| Crystal | Case | Theory | Remark | lg θeq for molecular adsorption at 250 °C, with no reactions considered |
|---|---|---|---|---|
| amorphous SiO2 with 4.1 OH/nm² | RuO4 adsorbed on a full inhibitor layer of trimethoxy(phenyl)silane (bound by SiPh(OMe)3 + H* → SiC8H11O2* + CH4O; 2.1 per nm²), less one molecule per cell,, surface cell area 1.45 nm², p = 10 Pa | transition-state theory on optB88-vdW//r2SCAN+rVV10 | not checked against measurements; one patch of a glass that a learned potential made; the reference layer relaxed to a lower form; the slab has a lower form; with estimated vibrations | -5.7 |
| amorphous Si3N4 with 4.3 NH2 and 4.3 NH per nm² | bis(ethylcyclopentadienyl)ruthenium adsorbed on a full inhibitor layer of 2,2,6,6-tetramethyl-3,5-heptanedione (enol) (bound by Hthd + NH2* → C11H19O2* + NH3; 1.7 per nm²), less one molecule per cell,, 1.16 nm² cell, gas at 10 Pa | transition-state theory on optB88-vdW//r2SCAN+rVV10 | not checked against measurements; crowded by its periodic images; one patch of a glass that a learned potential made; the reference layer relaxed to a lower form; the slab has a lower form; with estimated vibrations | -2.2 |
| clean Ru(0001) surface | HfCl4 adsorbed on a full inhibitor layer of 1-hexyne (bound by BuCCH → C6H9* + ½ H2; 6.3 per nm²), less one molecule per cell,, surface cell area 1.57 nm², p = 10 Pa | transition-state theory on r2SCAN+rVV10 | not checked against measurements; with estimated vibrations | -9.8 |
| bare W(110) | 1,2-ethanedithiol adsorbed, 1.13 nm² cell, gas at 10 Pa | transition-state theory on rev-vdW-DF2//r2SCAN+rVV10 | this method missed its lab check on desorption | 0.0 |
| native oxide of tungsten, modeled as amorphous WO3 with 4.1 OH per nm² | (ethylcyclopentadienyl)(pyrrolyl)ruthenium adsorbed, surface cell area 1.46 nm², p = 10 Pa | transition-state theory on r2SCAN+rVV10 | not checked against measurements; one patch of a glass that a learned potential made | -1.2 |
| amorphous HfO2 with 6.7 OH/nm² | methoxo(methyl)bis(methylcyclopentadienyl)hafnium adsorbed on a full inhibitor layer of butanethiol (bound by BuSH + OH* → C4H9S* + H2O; 3.3 per nm²), less one molecule per cell,, surface cell area 1.19 nm², p = 10 Pa | transition-state theory on rev-vdW-DF2//r2SCAN+rVV10 | not checked against measurements; one patch of a glass that a learned potential made; with estimated vibrations | -7.7 |
| amorphous Al2O3 with 7.2 OH/nm² | tricarbonyl(trimethylenemethane)ruthenium adsorbed on a full inhibitor layer of aniline (bound by aniline + OH* → C6H6N* + H2O; 4.5 per nm²), less one molecule per cell,, surface cell area 1.11 nm², p = 10 Pa | transition-state theory on rev-vdW-DF2//r2SCAN+rVV10 | not checked against measurements; one patch of a glass that a learned potential made; the slab has a lower form; with estimated vibrations | -10.3 |
| clean Cu(111) surface | tetrakis(dimethylamido)hafnium adsorbed on a full inhibitor layer of pyridine (bound by pyridine → C5H4N* + ½ H2; 4.7 per nm²), less one molecule per cell,, surface cell area 1.48 nm², p = 10 Pa | transition-state theory on r2SCAN+rVV10 | not checked against measurements; with estimated vibrations | -6.6 |
| clean Mo(110) surface | Mo(CO)6 adsorbed on a full inhibitor layer of pivalic acid (bound by tBuCOOH → C5H9O* + O* + ½ H2; 2.6 per nm²), less one molecule per cell,, surface cell area 1.54 nm², p = 10 Pa | transition-state theory on optB88-vdW//r2SCAN+rVV10 | not checked against measurements; with estimated vibrations | -6.3 |